Compound  System  Theory  Remark  Shift in bulk-based ionization potential from the bare-slab value (averaged over both surfaces) [eV]
a free-standing (100) film of 6 cation layers cut from non-polar orthorhombic (Pbcn) Hf0.5Zr0.5O2  indexed on a 4.9 × 5.7 × 5.2 Å cell, Hf and Zr in alternate planes, with 1 × (O replaced by NH) on each face per 30 Å² cell  HSE06 on r2SCAN+rVV10 geometries  not checked against measurements; the bare film is only metastable; it may have no barrier to the lower form; sensitive to the arrangement of H; only metastable  -1.13